Simulation summary

Y8Sn5Sb (space group No. 82), Mössbauer hyperfine parameters of 121Sb by r²SCAN => Sb isomer shift δ (vs. InSb) 1.47 mm/s, quadrupole coupling eQV_zz at the Sb site -4.16 mm/s, zz component of the Sb electric-field-gradient tensor in its principal axis system 9.48 ×10²¹ V/m², η_Q(Sb) 0.00
MnV2SbO8 (space group No. 65), Mössbauer hyperfine parameters of 121Sb by r²SCAN => Sb isomer shift δ (vs. InSb) 8.14 mm/s, quadrupole coupling eQV_zz at the Sb site 3.56 mm/s, zz component of the Sb electric-field-gradient tensor in its principal axis system -8.13 ×10²¹ V/m², η_Q(Sb) 0.44
AgCuSb2Se4 (space group No. 5), Mössbauer hyperfine parameters of 121Sb by r²SCAN+rVV10 => Sb isomer shift δ (vs. InSb) -6.42 mm/s, quadrupole coupling eQV_zz at the Sb site 5.44 mm/s, zz component of the Sb electric-field-gradient tensor in its principal axis system -12.4 ×10²¹ V/m², η_Q(Sb) 0.62
Pd5SbSe2 (space group No. 139), Mössbauer hyperfine parameters of 121Sb by r²SCAN+rVV10 => Sb isomer shift δ (vs. InSb) 0.78 mm/s, quadrupole coupling eQV_zz at the Sb site -0.83 mm/s, zz component of the Sb electric-field-gradient tensor in its principal axis system 1.90 ×10²¹ V/m², η_Q(Sb) 0.00